Simulation summary

formula  space group  system  theory  remark  ionisation energy [eV]
Ca2LaGeN  P4/mmm  (110) surface  r2SCAN+rVV10  -  2.0
Fe₂WO₆  P4₂/mnm  (110) facet  r2SCAN  -  7.5
LuBi₃Cu₄W₈O₃₂  P-1  (013) facet  r2SCAN  -  5.5
La3Au3Sb4  I-43d  (110) surface  r2SCAN  -  4.6
NaYMgWO₆  Pc  (010) facet  r2SCAN  -  6.6
Ba₂OTe  P4/nmm  (001) facet  r2SCAN  -  4.1
ScInS₃  Cmc2₁  (010) facet  r2SCAN+rVV10  -  6.7
Na₄BaGe₂Si₁₀B₂O₃₀  P-1  (100) facet  r2SCAN  -  5.8
Zr₃SnO₈  P-1  (-112) facet  r2SCAN  -  6.8
SmInS₃  Pnma  (100) facet  r2SCAN+rVV10  4f levels left out  6.2
Ba₂Pb(AsO₄)₂  R-3m  (10-11) facet  PBEsol  -  5.0
MgSeO4  Cmcm  (011) surface  r2SCAN  -  8.3
K3Au3Sb2  R-3m  (0001) surface  r2SCAN+rVV10  -  3.1
In₂SnSe  I-42d  (110) facet  r2SCAN+rVV10  -  4.7
Pb₅S₂Br₆  C2/m  (20-1) facet  r2SCAN+rVV10  -  6.2
dimorphite (As₄S₃)  -  (010) facet  r2SCAN+rVV10  -  6.0